Crystal & System & Functional & Remark & Activation barrier (from the adsorbed state) [eV] \\
\hline
monoclinic HfO$_2$(001) (aminated, bridging NH$_2$: 3.8 nm⁻², bridging OH: 3.8 nm⁻²) & reaction N-H* + Ru(EtCp)2 → N-Ru(EtCp)* + EtCpH (Ru(EtCp)2 = bis(ethylcyclopentadienyl)ruthenium), 1.06 nm² cell & r2SCAN+rVV10 & this method missed its lab check on barriers; crowded by its periodic images; the slab has a lower form & 2.57 \\